When gaseous ScCp2Cl (10 Pa in 100 Pa of N2) is calculated with unimolecular rate theory on CCSD(T)//PBE0-D3(BJ) (remark: the same calculation in ωB97M-V missed its lab check on main-group rates; faster routes may be missing; the program warned about an electronic state), the log10 of an upper bound on the total one-step unimolecular decomposition rate in s⁻¹ (100 °C) is -47.2, the log10 of an upper bound on the total one-step unimolecular decomposition rate in s⁻¹ (200 °C) is -31.2, the log10 of an upper bound on the total one-step unimolecular decomposition rate in s⁻¹ (300 °C) is -21.1, the log10 of an upper bound on the total one-step unimolecular decomposition rate in s⁻¹ (400 °C) is -14.9 and the temperature at which an upper bound on the total one-step unimolecular decomposition rate reaches 0.01 s⁻¹ is 790 °C.
When gaseous NbBr4 (10 Pa in 100 Pa of N2) is calculated with unimolecular rate theory on r2SCAN-D4//PBE0-D3(BJ) (remark: the same calculation in ωB97M-V missed its lab check on main-group rates), the log10 of an upper bound on the total one-step unimolecular decomposition rate in s⁻¹ (100 °C) is -32.0, the log10 of an upper bound on the total one-step unimolecular decomposition rate in s⁻¹ (200 °C) is -21.9, the log10 of an upper bound on the total one-step unimolecular decomposition rate in s⁻¹ (300 °C) is -15.5 and the log10 of an upper bound on the total one-step unimolecular decomposition rate in s⁻¹ (400 °C) is -11.2.
When gaseous AlBr3 (10 Pa in 100 Pa of N2) is calculated with unimolecular rate theory on ωB97M-V//PBE0-D3(BJ) (remark: this method missed its lab check on main-group rates), the log10 of an upper bound on the total one-step unimolecular decomposition rate in s⁻¹ (100 °C) is -41.9, the log10 of an upper bound on the total one-step unimolecular decomposition rate in s⁻¹ (200 °C) is -30.3, the log10 of an upper bound on the total one-step unimolecular decomposition rate in s⁻¹ (300 °C) is -22.9 and the log10 of an upper bound on the total one-step unimolecular decomposition rate in s⁻¹ (400 °C) is -17.7.
When gaseous MoO3 (10 Pa in 100 Pa of N2) is calculated with unimolecular rate theory on r2SCAN-D4//PBE0-D3(BJ) (remark: the same calculation in ωB97M-V missed its lab check on main-group rates), the log10 of an upper bound on the total one-step unimolecular decomposition rate in s⁻¹ (100 °C) is -68.6, the log10 of an upper bound on the total one-step unimolecular decomposition rate in s⁻¹ (200 °C) is -51.3, the log10 of an upper bound on the total one-step unimolecular decomposition rate in s⁻¹ (300 °C) is -40.1 and the log10 of an upper bound on the total one-step unimolecular decomposition rate in s⁻¹ (400 °C) is -32.3.
When gaseous ZrCp2Cl2 (10 Pa in 100 Pa of N2) is calculated with unimolecular rate theory on ωB97M-V//PBE0-D3(BJ) (remark: this method missed its lab check on main-group rates), the log10 of an upper bound on the total one-step unimolecular decomposition rate in s⁻¹ (100 °C) is -30.5, the log10 of an upper bound on the total one-step unimolecular decomposition rate in s⁻¹ (200 °C) is -19.7, the log10 of an upper bound on the total one-step unimolecular decomposition rate in s⁻¹ (300 °C) is -12.6, the log10 of an upper bound on the total one-step unimolecular decomposition rate in s⁻¹ (400 °C) is -7.7 and the temperature at which an upper bound on the total one-step unimolecular decomposition rate reaches 0.01 s⁻¹ is 570 °C.
We ran unimolecular rate theory on r2SCAN-D4//PBE0-D3(BJ) on gaseous Ru(CH3)Cp(CO)2 (10 Pa in 100 Pa of N2) (remark: the same calculation in ωB97M-V missed its lab check on main-group rates) and found that its log10 of an upper bound on the total one-step unimolecular decomposition rate in s⁻¹ (100 °C) is -11.5, its log10 of an upper bound on the total one-step unimolecular decomposition rate in s⁻¹ (200 °C) is -5.2, its log10 of an upper bound on the total one-step unimolecular decomposition rate in s⁻¹ (300 °C) is -1.0, its log10 of an upper bound on the total one-step unimolecular decomposition rate in s⁻¹ (400 °C) is 1.9 and its temperature at which an upper bound on the total one-step unimolecular decomposition rate reaches 0.01 s⁻¹ is 275 °C.
When gaseous cyclo[C(CH2CH3)CH2CH2CH2CH2CH] (10 Pa in 100 Pa of N2) is calculated with unimolecular rate theory on ωB97M(2)//PBE0-D3(BJ) (remark: the same calculation in ωB97M-V missed its lab check on main-group rates; faster routes may be missing), the log10 of an upper bound on the total one-step unimolecular decomposition rate in s⁻¹ (100 °C) is -24.2, the log10 of an upper bound on the total one-step unimolecular decomposition rate in s⁻¹ (200 °C) is -16.2, the log10 of an upper bound on the total one-step unimolecular decomposition rate in s⁻¹ (300 °C) is -10.3, the log10 of an upper bound on the total one-step unimolecular decomposition rate in s⁻¹ (400 °C) is -6.0 and the temperature at which an upper bound on the total one-step unimolecular decomposition rate reaches 0.01 s⁻¹ is 525 °C.
We ran unimolecular rate theory on CCSD(T)//PBE0-D3(BJ) on gaseous WO3 (10 Pa in 100 Pa of N2) (remark: the same calculation in ωB97M-V missed its lab check on main-group rates; the fastest channel needs a change of spin, so may be far slower) and found that its log10 of an upper bound on the total one-step unimolecular decomposition rate in s⁻¹ (100 °C) is -66.4, its log10 of an upper bound on the total one-step unimolecular decomposition rate in s⁻¹ (200 °C) is -49.6, its log10 of an upper bound on the total one-step unimolecular decomposition rate in s⁻¹ (300 °C) is -38.8 and its log10 of an upper bound on the total one-step unimolecular decomposition rate in s⁻¹ (400 °C) is -31.2.
When gaseous cyclo[C(CHCH3)CHCHCHCH] (10 Pa in 100 Pa of N2) is calculated with unimolecular rate theory on CCSD(T)//PBE0-D3(BJ) (remark: the same calculation in ωB97M-V missed its lab check on main-group rates; faster routes may be missing), the log10 of an upper bound on the total one-step unimolecular decomposition rate in s⁻¹ (100 °C) is -30.4, the log10 of an upper bound on the total one-step unimolecular decomposition rate in s⁻¹ (200 °C) is -20.5, the log10 of an upper bound on the total one-step unimolecular decomposition rate in s⁻¹ (300 °C) is -14.0, the log10 of an upper bound on the total one-step unimolecular decomposition rate in s⁻¹ (400 °C) is -9.4 and the temperature at which an upper bound on the total one-step unimolecular decomposition rate reaches 0.01 s⁻¹ is 660 °C.
We ran unimolecular rate theory on ωB97M(2)//PBE0-D3(BJ) on gaseous PH3 (10 Pa in 100 Pa of N2) (remark: the same calculation in ωB97M-V missed its lab check on main-group rates) and found that its log10 of an upper bound on the total one-step unimolecular decomposition rate in s⁻¹ (100 °C) is -36.9, its log10 of an upper bound on the total one-step unimolecular decomposition rate in s⁻¹ (200 °C) is -26.8, its log10 of an upper bound on the total one-step unimolecular decomposition rate in s⁻¹ (300 °C) is -20.2 and its log10 of an upper bound on the total one-step unimolecular decomposition rate in s⁻¹ (400 °C) is -15.6.
When gaseous MoOF4 (10 Pa in 100 Pa of N2) is calculated with unimolecular rate theory on CCSD(T)//PBE0-D3(BJ) (remark: the same calculation in ωB97M-V missed its lab check on main-group rates), the log10 of an upper bound on the total one-step unimolecular decomposition rate in s⁻¹ (100 °C) is -40.1, the log10 of an upper bound on the total one-step unimolecular decomposition rate in s⁻¹ (200 °C) is -27.8, the log10 of an upper bound on the total one-step unimolecular decomposition rate in s⁻¹ (300 °C) is -19.9 and the log10 of an upper bound on the total one-step unimolecular decomposition rate in s⁻¹ (400 °C) is -14.6.
We ran unimolecular rate theory on ωB97M(2)//PBE0-D3(BJ) on gaseous cyclo[C(CH2CH3)(SiH3)CHCHCHCH] (10 Pa in 100 Pa of N2) (remark: the same calculation in ωB97M-V missed its lab check on main-group rates; faster routes may be missing) and found that its log10 of an upper bound on the total one-step unimolecular decomposition rate in s⁻¹ (100 °C) is -20.9, its log10 of an upper bound on the total one-step unimolecular decomposition rate in s⁻¹ (200 °C) is -12.3, its log10 of an upper bound on the total one-step unimolecular decomposition rate in s⁻¹ (300 °C) is -6.6, its log10 of an upper bound on the total one-step unimolecular decomposition rate in s⁻¹ (400 °C) is -2.5 and its temperature at which an upper bound on the total one-step unimolecular decomposition rate reaches 0.01 s⁻¹ is 415 °C.
We ran unimolecular rate theory on r2SCAN-D4//PBE0-D3(BJ) on gaseous Cl2 (10 Pa in 100 Pa of N2) (remark: the same calculation in ωB97M-V missed its lab check on main-group rates) and found that its log10 of an upper bound on the total one-step unimolecular decomposition rate in s⁻¹ (100 °C) is -26.4, its log10 of an upper bound on the total one-step unimolecular decomposition rate in s⁻¹ (200 °C) is -19.4, its log10 of an upper bound on the total one-step unimolecular decomposition rate in s⁻¹ (300 °C) is -14.9 and its log10 of an upper bound on the total one-step unimolecular decomposition rate in s⁻¹ (400 °C) is -11.7.
When gaseous CpH (10 Pa in 100 Pa of N2) is calculated with unimolecular rate theory on ωB97M(2)//PBE0-D3(BJ) (remark: the same calculation in ωB97M-V missed its lab check on main-group rates; faster routes may be missing), the log10 of an upper bound on the total one-step unimolecular decomposition rate in s⁻¹ (100 °C) is -31.2, the log10 of an upper bound on the total one-step unimolecular decomposition rate in s⁻¹ (200 °C) is -21.0, the log10 of an upper bound on the total one-step unimolecular decomposition rate in s⁻¹ (300 °C) is -14.3, the log10 of an upper bound on the total one-step unimolecular decomposition rate in s⁻¹ (400 °C) is -9.6 and the temperature at which an upper bound on the total one-step unimolecular decomposition rate reaches 0.01 s⁻¹ is 665 °C.
We ran unimolecular rate theory on CCSD(T)//PBE0-D3(BJ) on gaseous CH3CH2CCH (10 Pa in 100 Pa of N2) (remark: the same calculation in ωB97M-V missed its lab check on main-group rates; faster routes may be missing) and found that its log10 of an upper bound on the total one-step unimolecular decomposition rate in s⁻¹ (100 °C) is -27.4, its log10 of an upper bound on the total one-step unimolecular decomposition rate in s⁻¹ (200 °C) is -17.7, its log10 of an upper bound on the total one-step unimolecular decomposition rate in s⁻¹ (300 °C) is -11.4, its log10 of an upper bound on the total one-step unimolecular decomposition rate in s⁻¹ (400 °C) is -7.1 and its temperature at which an upper bound on the total one-step unimolecular decomposition rate reaches 0.01 s⁻¹ is 585 °C.
When gaseous Al(CH3)Cl2 (10 Pa in 100 Pa of N2) is calculated with unimolecular rate theory on ωB97M(2)//PBE0-D3(BJ) (remark: the same calculation in ωB97M-V missed its lab check on main-group rates), the log10 of an upper bound on the total one-step unimolecular decomposition rate in s⁻¹ (100 °C) is -31.4, the log10 of an upper bound on the total one-step unimolecular decomposition rate in s⁻¹ (200 °C) is -21.1, the log10 of an upper bound on the total one-step unimolecular decomposition rate in s⁻¹ (300 °C) is -14.5, the log10 of an upper bound on the total one-step unimolecular decomposition rate in s⁻¹ (400 °C) is -10.1 and the temperature at which an upper bound on the total one-step unimolecular decomposition rate reaches 0.01 s⁻¹ is 745 °C.